Calculated properties

Ba₄YCo₃O₁₂ (space group Cm) by r2SCAN+U → C44 30.8 GPa, C55 31.4 GPa, C66 66.1 GPa, C15 5.5 GPa, C25 -1.5 GPa, C35 -2.7 GPa
SmCr₄Al₈ (space group I4/mmm) by r²SCAN → resistivity–mean free path product along the worst axis 59.7 ×10⁻¹⁶ Ω m²
Sr2LaAl9 (space group R-3m) by r²SCAN → reflectance (λ = 450 nm) 62 %, reflectance (λ = 550 nm) 63 %, reflectance (λ = 633 nm) 67 %, reflectance (λ = 650 nm) 66 %
Pd₅AgGe (space group P4/mmm) by r²SCAN → orbital-resolved DOS at E_F for Pd 4d (eV⁻¹ per Pd atom) 0.27, orbital-resolved DOS at E_F for Ag 4d (eV⁻¹ per Ag atom) 0.12, orbital-resolved DOS at E_F for Ge 4s (eV⁻¹ per Ge atom) 0.081, orbital-resolved DOS at E_F for Ge 4p (eV⁻¹ per Ge atom) 0.34
CsK₃Na₂Sb₂ (space group P3m1) by r2SCAN+rVV10 → zz component of the Cs electric-field-gradient tensor in its principal axis system -4.01 ×10²¹ V/m², asymmetry parameter of the electric field gradient at Cs 0.00, Cs NQCC (absolute value) 0.332 MHz, highest ν_NQR(Cs) 0.071 MHz
Sc₄Co₃Au (space group P4/mmm) by r²SCAN → C11 180 GPa, C12 60.6 GPa, C13 68.7 GPa, C33 182 GPa, C44 64.0 GPa, C66 59.2 GPa
Sr₂Ga₂Ge (space group C2/m) by r²SCAN → ε″ (interband, 3 eV) 12, ε″ (interband, 5 eV) 5.8
V₃Fe₂Pt₃ (space group Immm) by r²SCAN → cell volume per atom 13.9 Å³/atom